KTlS in P21/m, neutral K-on-Tl antisite, 36-atom cell, from the pure elements; DFT (LDA) (remark: doubtful: it includes the strain energy of another functional's geometry); formation energy -1.16 eV
monoclinic NaSbS2 in C2/c, (001) surface, 14.2 Å film; TASK; electron affinity 3.21 eV
Cd2Zn2S3Se in P2, No. 3, neutral V_Se, 32-atom cell, μ_i = μ_i(pure element); DFT (r2SCAN); formation energy 3.07 eV
CuMoO4-III in P-1, Cd substituting for Cu, 1 in 4; hybrid DFT (HSE06) (remark: not the ground state); computed widest band gap in the vicinity of the Fermi level 3.004 eV; computed energy gap between occupied and unoccupied states 3.004 eV; M_tot per cell 3 μB; maximum site-projected spin moment 0.774 μB
Ba3Pt7Ga2 in C2/m, No. 12; MACE-MPA-0 (machine-learned potential); Hill shear modulus 38.75 GPa; Young's modulus (Voigt–Reuss–Hill average) 102.7 GPa; elastic constant C11 152.6 GPa; elastic constant C12 69.09 GPa; elastic constant C13 67.08 GPa; elastic constant C33 166.5 GPa
Zr4Cu4Si3GeAs4 in I-42m, No. 121; DFT (r2SCAN); calculated density 6.848 g/cc; mean nearest-neighbor separation 2.591 Å; lattice parameter a 5.180 Å; lattice parameter c 19.44 Å; Ge–neighbour distance averaged over the 8 closest atoms 2.715 Å; Si–neighbour distance averaged over the 8 closest atoms 2.709 Å
RuCu3Al8 in Pm-3m, No. 221, Zn_Cu, site fraction 1/6; HSEsol; DOS within ~0.4 eV of E_F 0.334 states/eV per atom
(100)-oriented Hg3Zn2Te5 surface in Imm2, No. 44, slab thickness = 8.9 Å; MS-B86bl; computed minimum direct band gap 1.052 eV